First-principles data

When the reaction La-O-H* + TiCl4 → La-O-TiCl3* + HCl (next cycle's ligand exchange; following O-H* + LaCp3 → O-La(C5H5)2* + CpH and then O-La(C5H5)2* + H2O → O-La(C5H5)(OH)* + CpH and then O-La(C5H5)(OH)* + H2O → O-La(OH)2* + CpH; the grafted La is bonded to two O and two OH of the surface) on α-cristobalite SiO2(101) surface with 4.9 single silanol groups/nm² (1.63 nm² cell) is calculated with r2SCAN+rVV10 (remark: the starting surface has a lower form; charges from the smooth valence density), the transition-state Bader charge of the reacting oxygen atom is -1.16 e, the transition-state Bader charge of the reacting hydrogen atom is 0.57 e, the transition-state Bader charge of the reacting titanium atom is 2.07 e and the transition-state Bader charge of the reacting chlorine atom is -0.65 e.
When the reaction OH* → O* + H* (ligand's decomposition on a metal; following H2O → OH* + H) on bare Cu(111) surface (0.88 nm² cell) is calculated with r2SCAN+rVV10, the transition-state Bader charge of the reacting O atom is -0.97 e and the transition-state Bader charge of the reacting H atom is 0.04 e.
When the reaction O-H* + As(NMe2)3 → O-As(NMe2)2* + HNMe2 (first ligand exchange) on hydroxylated α-Al2O3(0001) slab carrying 15.3 bridging OH groups per square nanometre (1.37 nm² cell) is calculated with r2SCAN+rVV10 (remark: charges from the smooth valence density), the transition-state Bader charge of the reacting oxygen atom is -1.53 e, the transition-state Bader charge of the reacting hydrogen atom is 0.59 e, the transition-state Bader charge of the reacting arsenic atom is 1.51 e and the transition-state Bader charge of the reacting nitrogen atom is -1.24 e.